Compound	System	Functional	Remark	¹⁷O C_Q [MHz]	Electric field gradient asymmetry parameter
amorphous InGaZnO4 (cooled at 270 K/ps)	O atom (bonded to 2 In and 1 Ga at 1.84 to 2.20 Å), defect-free, quenched sample 1	r2SCAN	such values missed their lab check; a learned potential made the glass; the sign means little, as η is near 1	5.85	0.91